First-principles data

r2SCAN+rVV10 with HSE06 band edges run on Mg₂Ge(110)/Cu₂GeS₃(010) heterojunction finished: ΔEv (Mg₂Ge relative to Cu₂GeS₃) = 0.70 eV, ΔEc (Mg₂Ge relative to Cu₂GeS₃) = -0.11 eV
r2SCAN+rVV10 run on SrTiO₃(100)/c-BN(100) junction finished: work of separation = 3.03 J/m², smallest cross-interface atomic separation = 1.37 Å, interfacial dipole = -0.67 eV
r²SCAN run on SiO₂ with a LuZr metal gate (remark: a learned potential made the glass) finished: effective work function = 3.325 eV, vacuum work function of the electrode cleaved from the insulator = 2.943 eV, unrelaxed work of separation = 3.436 J/m²
r2SCAN+rVV10 run on WSi₂(101)/LiTaO₃(112̄0) junction (remark: this method failed a lab check: work of separation) finished: work of separation = 1.35 J/m²
r2SCAN+rVV10 run on Pm-3m ScRh3(100) on Fm-3m NdN(100) (remark: this method failed a lab check: work of separation) finished: work of separation = 2.39 J/m²
r2SCAN+rVV10 with HSE06 band edges run on P-1 In4Sn3O12(001) on P42/nmc HfO2(100) finished: ΔEv (In₄Sn₃O₁₂ relative to HfO₂) = -0.52 eV, ΔEc (In₄Sn₃O₁₂ relative to HfO₂) = -4.05 eV
r²SCAN run on CoZn₁₃ contact to β-Ga₂O₃(2̄01) finished: specific interface energy γi = 1.05 J/m²
r2SCAN+rVV10 run on tetragonal ZrO₂(001)/Ba₂ZnSb₂(010) junction finished: work of separation = 0.82 J/m², smallest cross-interface atomic separation = 2.73 Å, interfacial dipole = 1.38 eV
r2SCAN+rVV10 with HSE06 band edges run on InSb(100)/Mg₂NF(001) heterojunction finished: ΔEv (InSb relative to Mg₂NF) = 1.87 eV, ΔEc (InSb relative to Mg₂NF) = -1.71 eV
r²SCAN run on HfSi on Si(001), with segregated Te finished: specific interface energy γi = 1.71 J/m²
r2SCAN+rVV10 run on C-type Pr₂O₃(110)/InGaP₂(112) [zincblende (110)] junction finished: work of separation = 1.47 J/m², smallest cross-interface atomic separation = 1.91 Å, interfacial dipole = -2.59 eV
r2SCAN+rVV10 run on TiAlN₂(001) [rock salt (100)]/BiS₂(101̄) junction finished: smallest cross-interface atomic separation = 2.25 Å, interfacial dipole = -3.85 eV